With DFT (r2SCAN), we obtain for GaMg2SbN4 (I-42m, No. 121) a net spin moment of 0.0 μ_B/atom.
With DFT (r2SCAN), we obtain for BeB2CN4 (I-4) a net spin moment of 0.0 μ_B/atom.
Calculations on HfSBr (R3m, No. 160) with optB86b-vdW (remark: the magnetic order is undecided) yield a net spin moment of 0.2 μ_B/atom.
Calculations on palladium gallium oxide (Pd6Ga2O9) (P2/m, No. 10) with DFT (r2SCAN) yield a net spin moment of 0.0 μ_B/atom.
With r2SCAN+rVV10, we obtain for NaY6Bi2MgTe6 (P3m1) a net spin moment of 0.0 μ_B/atom.
Calculations on OsIrAlSi3 (Aea2) with DFT (r2SCAN) yield a net spin moment of 0.0 μ_B/atom.
With DFT (r2SCAN), we obtain for Sc3Ru4Sn intermetallic (Im-3m, No. 229) a net spin moment of 0.0 μ_B/atom.
Calculations on MnCoSi4 (Cmce) with DFT (r2SCAN) yield a net spin moment of 0.0 μ_B/atom.